PBEsol predicts that MgS2Te2Zn3 in R3m has a ΔE_f of -0.61 eV atom⁻¹.

r2SCAN+rVV10 predicts that AlNi2Sr in R-3m has a ΔE_f of -0.30 eV atom⁻¹.

MACE-MPA-0 (machine-learned potential) gives AgZn3InSe5 in P1 a ΔE_f of -0.60 eV atom⁻¹.

PBEsol predicts that Al2GaN4Sc in Pmm2 has a ΔE_f of -1.24 eV atom⁻¹.

optB86b-vdW predicts that CuPSe2Tl2 in I-4m2 (remark: doubtful: it includes the strain energy of another functional's geometry) has a ΔE_f of -0.03 eV atom⁻¹.

HSE06 gives In3Sb2 in P-3m1 (remark: doubtful: it includes the strain energy of another functional's geometry) a ΔE_f of -0.03 eV atom⁻¹.

PET-MAD-S 1.6+D3(BJ) (machine-learned potential) gives As2Ga2In3Sb3 in R3m a ΔE_f of -0.26 eV atom⁻¹.

r2SCAN predicts that Ag2InTa in P4mm has a ΔE_f of 0.13 eV atom⁻¹.